{"compound": "Fe2IrPt2", "space_group": "Immm", "method": "r2SCAN meta-GGA", "shortest Fe–Pt distance [Å]": 2.63, "shortest Fe–Ir distance [Å]": 2.65}